First-principles data

According to HSE06 on r2SCAN geometries, an O vacancy (charge +1; the missing O was bonded to 2 In and 1 Ga; nearest metals Ga at 1.9 Å, In at 2.0 Å, In at 2.5 Å, Ga at 3.3 Å and In at 3.7 Å) in low-density amorphous InGaZnO₄ (4.75 g/cm³) (remark: not checked against measurements; a learned potential made the glass; this form is never the stable one in HSE06) has a standard deviation of the whole ESR pattern from In, Ga and H hyperfine splittings of 272.4 mT, a standard deviation of the whole ESR pattern from In, Ga and H hyperfine splittings (without the nucleus that adds most) of 20.1 mT and a participation ratio of the spin (as a share of a cell of about 170 atoms) of 0.046.